First-principles data

B1WC gives monoclinic InLuSr₂Te₄ (space group P2/m, no. 10) a calculated smallest direct gap of 1.222 eV.

v2-sregTM predicts that trigonal Pb₂H₃Br (space group P-3m1, no. 164) has a reflectance at 589 nm of 39.74 %, a refractive index at 589 nm of 4.219, an extinction coefficient at 589 nm of 0.876, a refractive index at 193 nm of 1.047 and an extinction coefficient at 193 nm of 2.058.

HISS predicts that cubic InAuTi₆ (space group Pm-3, no. 200) (P = 1.5 GPa) has a density of states within about 0.2 eV of the Fermi level of 0.258 states/eV per atom.

r2SCAN+rVV10 gives trigonal TaTiZr₂S₈ (space group P-3m1, no. 164) a volume of 21 Å³/atom.